DFT results

clean (1-102)-oriented α-Al2O3 surface, surface Al atom (bonded to 5 O, and to O of the adsorbate; 0.3 Å below the adsorbate-free surface's top heavy atom; one of 2 alike) beside intact adsorbed acetylacetone (enol), adsorption density 0.82 nm⁻² / r2SCAN+rVV10 (remark: at best metastable, as a reacted form is lower) / shortest bond length Al-O 1.78 Å / longest bond length Al-O 2.05 Å / bond length Al-O (to the adsorbate) 1.90 Å